r²SCAN+rVV10 predicts that the thallium neodymium sulfide TlNdS2 (R-3m, rhombohedral) (remark: 4f moments left out) has a net magnetic moment of 0.0 μB/atom. r2SCAN meta-GGA gives Li2LaO2(OH) (P21/m, monoclinic) a volume of 12 Å³/atom. r²SCAN+rVV10 gives half-Heusler ZrPdSn a formation energy of -0.9 eV/atom. r2SCAN meta-GGA gives NaAsF6 (I4/m, tetragonal) a formation energy of -2.6 eV/atom. r²SCAN+rVV10 predicts that ThSc (Fd-3m) has a net magnetic moment of 0.0 μB/atom. DFT (PBE) gives Sc2NiRh (Fm-3m) a net magnetic moment of 0.0 μB/atom. r²SCAN+rVV10 gives the lithium yttrium silver phosphide LiYAg2P2 (P-3m1, trigonal) a hole mass in the heaviest direction of 0.765 mₑ, a holes' distance to the next band at their edge of 0.00 eV and a limited density-of-states mass of the electrons of 0.78 mₑ. an optimally tuned hybrid (PBE-based) predicts that the calcium hafnium oxide Ca2HfO4 (Pbam, orthorhombic) has a tuned share of exact exchange at short range of 28.5 % and a spread of the Wannier function that it's tuned on of 1.15 Å². DD-r²SCANH with spin-orbit coupling predicts that the rubidium lutetium oxide RbLuO2 (R-3m, rhombohedral) has an excess of the least direct gap over the band gap by DD-r2SCANH of 0.33 eV. linear response in PBEsol gives the platinum lead phosphide Pt3PbP (P4mm, tetragonal) an electron-phonon coupling λ of 0.98. r²SCAN+rVV10 gives TiOF2 (Cc, monoclinic) a volume of 13 Å³/atom. DFT (PBEsol) gives SnSbTe (P3m1, trigonal) a volume of 31 Å³/atom. r2SCAN meta-GGA gives Cs2NaSbF6 (Fm-3m) an electronic permittivity by r2SCAN of 2.47. HSE06+D3 predicts that the cadmium aluminum chloride CdAlCl4 (P-3, trigonal) has a formation energy of -1.5 eV/atom. r²SCAN+rVV10, from the Fermi surface predicts that Th2Pd2S (I4/mmm) has a mean plasma frequency of 3.54 eV. r²SCAN+rVV10, from the optical spectrum gives Sr3Nb2O7 (I4/mmm) (wavelength: 633, thickness: 10) a plasma energy of the free electrons of 3.52 eV.